| Compound | Symmetry | Case | Functional | Remark | Result |
|---|---|---|---|---|---|
| Ag<sub>2</sub>AlCu<sub>9</sub>Ni<sub>3</sub> | Cm | - | mBEEF | - | DOS within ~0.4 eV of E<sub>F</sub> 0.427 states/eV per atom; spin polarization near E<sub>F</sub> -19.51 %; largest atomic spin magnetic moment 0.442 Bohr magnetons |
| Ag<sub>3</sub>AlAu<sub>4</sub> | P4/mmm | - | TM | - | DOS within ~0.4 eV of E<sub>F</sub> 0.278 states/eV per atom |
| Nb<sub>5</sub>S<sub>4</sub> | I4/m | tellurium substitutional on sulfur, substituted fraction x = 1/12 | r2SCAN+SOC | - | DOS within ~0.4 eV of E<sub>F</sub> 0.484 states/eV per atom |
| tantalum(IV) sulfide | R-3m | - | rVV10 | - | DOS within ~0.4 eV of E<sub>F</sub> 0.475 states/eV per atom |
| Ba<sub>3</sub>Fe<sub>2</sub>O<sub>9</sub>Pb | P-3m1 | neutral oxygen-site vacancy (next to 2 Fe), periodic cell with 30 atoms | DFT (r2SCAN) | - | DOS within ~0.4 eV of E<sub>F</sub> 0.082 states/eV per atom; spin polarization near E<sub>F</sub> 60.53 %; total spin magnetic moment of the cell 18 Bohr magnetons; largest atomic spin magnetic moment 3.600 Bohr magnetons |
| AgGe<sub>2</sub>PdSr | I-4m2 | gallium substitutional on germanium, substituted fraction x = 1/10 | r2SCAN+D3(BJ) | - | DOS within ~0.4 eV of E<sub>F</sub> 0.435 states/eV per atom |
| Ir<sub>2</sub>Mn<sub>2</sub>Ni<sub>5</sub> | C2/m | - | LAK | - | DOS within ~0.4 eV of E<sub>F</sub> 0.792 states/eV per atom; spin polarization near E<sub>F</sub> -35.80 %; largest atomic spin magnetic moment 3.718 Bohr magnetons |
| Ti6GaSn2 | P31m | neutral H interstitial, 27-atom cell | DFT (PBEsol) | - | DOS within ~0.4 eV of E<sub>F</sub> 0.874 states/eV per atom |
| GaSe<sub>4</sub>Ta<sub>4</sub>Te<sub>4</sub> | F-43m | aluminum substitutional on gallium, substituted fraction x = 1/4 | hybrid DFT (HSE06) | - | DOS within ~0.4 eV of E<sub>F</sub> 0.520 states/eV per atom |
| Cd<sub>4</sub>FeOSe<sub>4</sub> | I-4 | - | TPSS | doubtful: the run may have ended in a false, metastable or unconverged electronic or spin state | DOS within ~0.4 eV of E<sub>F</sub> 0.287 states/eV per atom; spin polarization near E<sub>F</sub> -95.72 % |
| UAl2 | Fd-3m | - | DFT-LDA | - | DOS within ~0.4 eV of E<sub>F</sub> 1.897 states/eV per atom; spin polarization near E<sub>F</sub> 35.66 %; largest atomic spin magnetic moment 1.734 Bohr magnetons |
| Ir<sub>3</sub>Rh<sub>2</sub> | I4/mmm | neutral rhodium-site vacancy, periodic cell with 25 atoms | MS-B86bl | - | DOS within ~0.4 eV of E<sub>F</sub> 1.076 states/eV per atom |
| CdNi<sub>3</sub>O<sub>4</sub> | Pm-3n | - | AM05 | - | DOS within ~0.4 eV of E<sub>F</sub> 0.451 states/eV per atom |
| beta1-Cu3Al | Fm-3m | Zn substituting for Cu (next to 8 Cu), 1 in 24 | BEEF-vdW | doubtful: the k-mesh, or the interpolation on it, may be too coarse | DOS within ~0.4 eV of E<sub>F</sub> 0.269 states/eV per atom |
| L10 NiFe | P4/mmm | V substituting for Ni, 12.5% V | r2SCAN+rVV10 | doubtful | DOS within ~0.4 eV of E<sub>F</sub> 0.670 states/eV per atom; spin polarization near E<sub>F</sub> -59.48 %; total spin magnetic moment of the cell 24.17 Bohr magnetons; largest atomic spin magnetic moment 2.848 Bohr magnetons |
| Sb<sub>3</sub>Zr<sub>5</sub> | P6<sub>3</sub>/mcm | neutral zirconium-site vacancy (5-fold site), periodic cell with 32 atoms | r2SCAN-L | - | DOS within ~0.4 eV of E<sub>F</sub> 0.735 states/eV per atom |